Simulation summary

With r2SCAN+SOC, we obtain for AlB2-type B2Hf(10-11) in P6/mmm (film 19.2 angstroms in thickness) (remark: doubtful: it includes the strain energy of another functional's geometry) an E_surf of 3.05 J m-2.
Calculations on La2N4W(010) in Fddd (film 13.3 angstroms in thickness) with HSE yield an E_surf of 1.32 J m-2.
With vdW-DF-C09, we obtain for MgPb4Se5(100) in C2/m (film 18.3 angstroms in thickness) (remark: doubtful: it includes the strain energy of another functional's geometry) an E_surf of 0.63 J m-2.
Calculations on the (100) surface of TiMo6 in Fmmm (6.3 Å film) with MACE-MPA-0 (machine-learned potential) yield an E_surf of 3.00 J m-2.
With MACE-MPA-0 (machine-learned potential), we obtain for N2NbSc(11-20) in P63/mmc (film 6.1 angstroms in thickness) an E_surf of 2.29 J m-2.
With HSE, we obtain for CuSc3(010) in Immm (film 4.8 angstroms in thickness) (remark: doubtful: it includes the strain energy of another functional's geometry) an E_surf of 1.20 J m-2.
Calculations on InPd8Sn2(001) in Immm (film 12.1 angstroms in thickness) with GGA-PBEsol yield an E_surf of 1.57 J m-2.
With MACE-MPA-0 (machine-learned potential), we obtain for LaMgPt(100) in P4/nmm (film 8.4 angstroms in thickness) an E_surf of 0.79 J m-2.
With r2SCAN+SOC, we obtain for Cu3Ni(110) in P4/mmm (film 3.5 angstroms in thickness) an E_surf of 1.91 J m-2.
Calculations on CSc2(10-10) in P-3m1 (film 11.4 angstroms in thickness) with LDA (remark: doubtful: it includes the strain energy of another functional's geometry) yield an E_surf of 1.86 J m-2.
With MACE-MPA-0 (machine-learned potential), we obtain for Ni4PtSc5(101) in P4/mmm (film 9.3 angstroms in thickness) an E_surf of 1.61 J m-2.
With HSE03, we obtain for CoPd2(001) in C2/m (film 17.8 angstroms in thickness) (remark: doubtful: it includes the strain energy of another functional's geometry) an E_surf of 1.00 J m-2.
With r²SCAN, we obtain for the (110) surface of TaPtZn2 in P4mm (6.0 Å film) an E_surf of 1.85 J m-2.
Calculations on the (100) surface of MnFe2Ni in I4/mmm (3.5 Å film) with MEAM (force field) yield an E_surf of 2.02 J m-2.
With PET-OMat-S (machine-learned potential), we obtain for Ga2GeMn2(10-10) in P-3m1 (film 3.5 angstroms in thickness) an E_surf of 1.37 J m-2.
Calculations on the (001) surface of Sc5Co2 in C2/c (12.6 Å film) with PET-OMat-S (machine-learned potential) yield an E_surf of 1.28 J m-2.
Calculations on orthorhombic LaO3V(100) (film 11.0 angstroms in thickness) with HSE (remark: not the ground state; doubtful: it includes the strain energy of another functional's geometry) yield an E_surf of 1.26 J m-2.
Calculations on L12 Rh3Ta(111) (film 13.3 angstroms in thickness) with r2SCAN+D3(BJ) yield an E_surf of 3.16 J m-2.
Calculations on Ag3ScZn2(10-10) in P63/mmc (film 11.6 angstroms in thickness) with r²SCAN yield an E_surf of 1.21 J m-2.
Calculations on the (001) surface of Ir6CoGa5 in Immm (6.4 Å film) with HSE (remark: doubtful: it includes the strain energy of another functional's geometry) yield an E_surf of 1.90 J m-2.
With HSE, we obtain for BaBi2O6(11-20) in P-31m (film 8.4 angstroms in thickness) an E_surf of 0.89 J m-2.
With GGA-PBEsol, we obtain for CuIn4(001) in P4/nbm (film 11.5 angstroms in thickness) an E_surf of 0.52 J m-2.
With PET-OMat-S (machine-learned potential), we obtain for the (0001) surface of Al in R-3m (14.0 Å film) an E_surf of 0.65 J m-2. In experiments on Al (Fm-3m), the mean surface energy is 0.98 J/m² (crystal-vapor).
With GGA-PBEsol, we obtain for MoNb2(001) in I4/mmm (film 19.4 angstroms in thickness) an E_surf of 2.84 J m-2.
Calculations on Mg2O4Si(010) in Fddd (film 9.3 angstroms in thickness) with r2SCAN+D3(BJ) yield an E_surf of 1.16 J m-2.
With HSE, we obtain for AlGa2Zr6(10-10) in P-62m (film 19.5 angstroms in thickness) (remark: doubtful: it includes the strain energy of another functional's geometry) an E_surf of 1.97 J m-2.
With PET-OMat-S (machine-learned potential), we obtain for Ca3STe2(11-20) in P-3m1 (film 6.4 angstroms in thickness) an E_surf of 0.67 J m-2.
With HISS, we obtain for Al3Ca3Ge2Zn(10-10) in P-62m (film 6.0 angstroms in thickness) (remark: doubtful: it includes the strain energy of another functional's geometry) an E_surf of 1.08 J m-2.
Calculations on AlN2Ta(11-20) in P3m1 (film 9.3 angstroms in thickness) with HSEsol (remark: doubtful: it includes the strain energy of another functional's geometry) yield an E_surf of 1.09 J m-2.
Calculations on ordered Hg0.5Zn0.5S(010) in Pmn21 (film 8.0 angstroms in thickness) with LDA (remark: doubtful: it includes the strain energy of another functional's geometry) yield an E_surf of 0.47 J m-2.
Calculations on the (0001) surface of BiF3 in P-3c1 (3.6 Å film) with r²SCAN yield an E_surf of 0.42 J m-2.
With SOGGA, we obtain for InPt4(001) in Imma (film 13.9 angstroms in thickness) (remark: doubtful: it includes the strain energy of another functional's geometry) an E_surf of 2.01 J m-2.